Simulation summary

Q: What does HSE06-D3(BJ)//r2SCAN+rVV10 give for bis(ethylcyclopentadienyl)ruthenium adsorbed on amorphous HfO2 with 6.7 F per nm² (1.19 nm² cell) (remark: not checked against measurements; crowded by its periodic images; one patch of a glass that a learned potential made; the slab has a lower form)?
A: The molecular E_ads, negative for exothermic adsorption is -1.61 eV.